First-principles data

* Fe2LaSi [No. 166], (11-20) surface plane, 4.0 Å film: optPBE-vdW D(E) averaged from about 0.2 eV below to about 0.2 eV above EF 1.238 states/eV per atom, spin polarisation in the vicinity of the Fermi level -15.02 %, highest spin magnetic moment among all atomic sites 2.016 Bohr magnetons
* AlAgY [No. 187], (11-20) surface plane, 6.9 Å film: HSE12s (remark: doubtful: the cells may differ in a second way, such as a distortion that only some of them made, so their differences needn't come from the stated change) D(E) averaged from about 0.2 eV below to about 0.2 eV above EF 0.611 states/eV per atom
* Mo2W2Ta3 [No. 2], (010) surface plane, 11.9 Å film: HSE06 D(E) averaged from about 0.2 eV below to about 0.2 eV above EF 0.686 states/eV per atom
* NiPd2VGe2 [No. 11], (100) surface plane, 12.4 Å film: r²SCAN+rVV10 D(E) averaged from about 0.2 eV below to about 0.2 eV above EF 0.650 states/eV per atom
* NbYN2 [No. 194], (11-20) surface plane, 6.3 Å film: r²SCAN D(E) averaged from about 0.2 eV below to about 0.2 eV above EF 0.430 states/eV per atom
* MoV2S6 [No. 12]: mBEEF D(E) averaged from about 0.2 eV below to about 0.2 eV above EF 0.359 states/eV per atom
* Pd2Ni6N [Fm-3m], (111) surface, 16.9 Å film: r²SCAN+rVV10 D(E) averaged from about 0.2 eV below to about 0.2 eV above EF 1.247 states/eV per atom
* Co2Fe3Mn [No. 65], (010) surface plane, 17.9 Å film: r²SCAN D(E) averaged from about 0.2 eV below to about 0.2 eV above EF 0.616 states/eV per atom, spin polarisation in the vicinity of the Fermi level -48.41 %, highest spin magnetic moment among all atomic sites 3.263 Bohr magnetons
* YB2C2 [No. 140]: HSE06 D(E) averaged from about 0.2 eV below to about 0.2 eV above EF 0.139 states/eV per atom
* Cu3In [P63/mmc]: PBEsol D(E) averaged from about 0.2 eV below to about 0.2 eV above EF 0.318 states/eV per atom
* PdCoZr4 [No. 124], (101) surface plane, 6.2 Å film: HSE06 D(E) averaged from about 0.2 eV below to about 0.2 eV above EF 0.701 states/eV per atom
* Ga3RhSr [No. 107], (100) surface plane, 13.0 Å film: WC (remark: doubtful: the cell's symmetry or starting geometry may have kept it from a lower structure) D(E) averaged from about 0.2 eV below to about 0.2 eV above EF 0.562 states/eV per atom
* Sn2Zn2Sr [No. 11]: r²SCAN+SOC D(E) averaged from about 0.2 eV below to about 0.2 eV above EF 0.197 states/eV per atom
* Pt2Mg5Ba [No. 71], (010) surface plane, 4.1 Å film: r²SCAN (remark: doubtful) D(E) averaged from about 0.2 eV below to about 0.2 eV above EF 0.548 states/eV per atom
* YCaS2 [No. 123], (110) surface plane, 11.0 Å film: HSE12s D(E) averaged from about 0.2 eV below to about 0.2 eV above EF 0.230 states/eV per atom
* MnFe3PtNi3 [P4mm], (110) surface, 9.2 Å film: HSE06 D(E) averaged from about 0.2 eV below to about 0.2 eV above EF 0.252 states/eV per atom, spin polarisation in the vicinity of the Fermi level -13.47 %, highest spin magnetic moment among all atomic sites 4.334 Bohr magnetons